First-principles data

compound; functional; result
111° (1 0 1)/(-5 -3 1) asymmetric grain boundary in MnP-type NiSi; r2SCAN meta-GGA; "excess volume divided by interface area, δV 0.03 Å; shortest Si–Si interatomic distance 2.34 Å; shortest Si–Ni interatomic distance 2.17 Å; shortest Ni–Ni interatomic distance 2.40 Å"
asymmetric 21.8° grain boundary (1 -5 3)/(1 -17 5) (Σ21) in fcc Rh; r2SCAN meta-GGA; "excess volume divided by interface area, δV 0.23 Å; shortest Rh–Rh interatomic distance 2.41 Å"
I1 stacking fault on (0 0 0 1) with displacement vector 1/6[2 0 -2 3] in hcp Ru; r2SCAN meta-GGA; "excess volume divided by interface area, δV 0.04 Å; shortest Ru–Ru interatomic distance 2.62 Å"